DFT results

When a Br(I) center (2-fold site) in Cd3SbClI2 (space group No. 6) (1 out of 8) is calculated with PET-OMAD-S (machine-learned potential), the substitution energy is -0.33 eV.
We ran rev-vdW-DF2 on an Au(Pt) center in platinum palladium germanide PtPd2Ge4 (space group No. 166) (1 out of 4) (remark: doubtful: it includes the strain energy of another functional's geometry) and found that its substitution energy is 0.88 eV.
We ran MACE-MPA-0 (machine-learned potential) on a N(Ge) center (next to 2 Ge and 2 Si) in Sn2SiGe3 (space group No. 25) (1 out of 12) and found that its substitution energy is 1.33 eV.
We ran DFT-r2SCAN on Sn substituting for Ga (site 1 of 2) in FeIr4ZnGa2 (space group P4/mmm) (1 in 8) and found that its substitution energy is 1.14 eV.
When a Ti(Sc) center (site 1 of 2) in Sc3SiS2 (space group No. 12) (1 out of 15) is calculated with DFT-HSE06, the substitution energy is 1.52 eV.
We ran PET-OMat-S (machine-learned potential) on a Fe(Ru) center in intermetallic Ru3Ir (space group No. 194) (1 out of 18) and found that its substitution energy is 0.13 eV.
When a Cd(Pd) center in intermetallic Y2Pd2In (space group No. 127) (1 out of 12) is calculated with DFT-PBEsol, the substitution energy is 1.27 eV.
When a Sn(Ti) center (16-fold site) in titanium nickel oxide Ti4Ni2O (space group No. 227) (1 out of 16) is calculated with DFT-r2SCAN (remark: doubtful), the substitution energy is 1.54 eV.